Calculations on As1 Ba1 Be1 H1 (#129) with r2SCAN yield a shortest Be–As distance of 2.38 Å and a shortest Ba–H distance of 2.60 Å.

Calculations on Al2 Ir3 Ta1 (#123) with r2SCAN yield a shortest Ir–Al distance of 2.57 Å and a shortest Ta–Ir distance of 2.81 Å.

With HSE06, we obtain for F5 O1 S1 Yb3 (#6) a theoretical minimum vertical gap between the valence and conduction bands of 2.17 eV.

With r2SCAN, we obtain for La1 Sn1 Sr1 (#194) an average Bader volume of Sr of 22.8 Å3, an average Bader volume of La of 29.1 Å3 and an average Bader volume of Sn of 49.2 Å3.

Calculations on F12 Sb2 Sr1 (#5) with r²SCAN+rVV10 yield a K/μ of 2.90, a longitudinal wave speed cL of 2.42 km/s, a shear sound velocity of 1.18 km/s, a Debye sound velocity vD of 1.32 km/s, a Debye temperature of 160 K and a theoretical minimum κL of 0.44 W/(m·K).

Calculations on K2CdSbH (P21/m) with r²SCAN+rVV10 yield a ΔHf of -0.44 eV atom⁻¹.

With r2SCAN, we obtain for In2 La1 S4 (#63) a magnitude of e²qQ/h at the In site of 161 MHz and a highest nuclear quadrupole resonance frequency of indium of 26.8 MHz.

With HSE06, we obtain for O19 Re4 Sr7 (#12) a theoretical band-gap energy of 1.12 eV.

With r2SCAN, we obtain for Cu1 Ga2 Ir4 Ni1 (#123) a L* (CIELAB colour) of 79, an a* (CIELAB colour) of -1, a b* value of 2 and a C* (CIELAB color) of 2.

With r2SCAN, we obtain for Au1 Ca2 Rh3 Sn4 (#115) a shortest Rh–Sn distance of 2.57 Å, a shortest Au–Sn distance of 2.68 Å and a shortest Ca–Sn distance of 3.43 Å.

With r2SCAN, we obtain for TaMn4Pt15 (P4/mmm) a principal component of the electric field gradient at the tantalum site of -2.62 ×10²¹ V/m², an EFG asymmetry (Ta) of 0.00, a magnitude of e²qQ/h at the Ta site of 201 MHz and a highest nuclear quadrupole resonance frequency of tantalum of 43.1 MHz.

With r2SCAN, we obtain for Ag4 In2 Sr3 (#12) a 400–700 nm absorption cross section per volume of a sphere in water in the small-particle limit of 34 μm²/μm³ and a 700–1350 nm absorption cross section per volume of a sphere in water in the small-particle limit of 5.6 μm²/μm³.

Calculations on Ga1 Hf1 Ir1 Sc1 (#99) with r2SCAN yield a plasma energy of 4.35 eV, an RMS Fermi velocity of 5.19 ×10⁵ m/s, a ρ·λ of 14.0 ×10⁻¹⁶ Ω m², a minimum plasma energy ħω_p of 3.99 eV, a plasma frequency along the direction where it is highest of 4.52 eV and a ρ × λ (best axis) of 13.1 ×10⁻¹⁶ Ω m².

With r²SCAN+rVV10, we obtain for Se2 Sn3 Te1 (#164) a ΔHf of -0.38 eV atom⁻¹.

With r2SCAN, we obtain for Nb3 Sb2 Ti3 (#155) an unscreened free-electron (Drude) plasma energy of 3.24 eV, a minimum Drude plasma frequency over polarization directions of 3.16 eV, a first (lowest) plasmon energy of 19.03 eV, a fraction of incident sunlight absorbed by an opaque specimen of 41 %, a visible light transmittance of a 10 nm film of 19 % and a bandwidth of hyperbolic dispersion of 0.00 eV.

With r2SCAN, we obtain for C2 Hf1 Sc2 (#166) a ΔHf of -0.77 eV atom⁻¹.